## YFe₂GeP (I4mm, no. 107)
r²SCAN results
computed electronic band gap: 0.00 eV

## HfTi₄C₂N₃ (C2/m, no. 12)
HSE results
computed electronic band gap: 0.00 eV

## IrGa₂O₆ (Pnnm, no. 58), (010)-oriented surface, 10.3 Å thick film
r2SCAN+D3(BJ) results
surface energy σ: 1.52 J m⁻²

## HfVS2Se2, sheet
r²SCAN results
a-axis lattice constant: 3.539 Å
cell length b: 6.112 Å
mean nearest-neighbour (NN) spacing: 2.480 Å
thickness between the outermost atoms: 3.255 Å
mean Se–neighbor distance (3 nearest neighbors): 2.610 Å

## Pb₂FeNbO₆ (I4/mmm, no. 139), Tl_Pb, 1 out of 6
r²SCAN results
remark: not the ground state; doubtful
total spin magnetic moment of the cell: 14 μ_B

## Hf3Zr2S5Se5 (Cm)
PET-OMAD-S+D3(BJ) (machine-learned potential) results
V/N: 21.5 Å3/atom

## MnPt₃O₈, 2D sheet
HSE results
computed largest spacing between adjacent energy levels near the Fermi level: 2.862 eV
computed E_gap (HOMO-LUMO): 2.862 eV
maximum local spin moment: 3.123 μ_B

## ScPd2Ga (P63/mmc), (10-10) surface, 11.1 Å film
r2SCAN+SOC results
electronic DOS in a window of about ±0.2 eV centered on the Fermi energy: 0.626 states/eV per atom

## MgTe (Fm3̄m, no. 225)
GGA-PBEsol results
remark: doubtful
m_e*: 0.21 mₑ

## NbPtS₂Te₂, 2D sheet
GGA-PBEsol results
electronic DOS in a window of about ±0.4 eV centered on the Fermi energy: 0.480 states/eV per atom

## Sn₃GeS₄Se₄ (Pm, no. 6), 2D sheet, 1 monolayer
optB88-vdW results
electron affinity χ: 5.69 eV

## KCaSbI₆ (P312, no. 149), (112̄0)-oriented surface, 7.8 Å thick film
AM05 results
valence band maximum below the vacuum level: 6.07 eV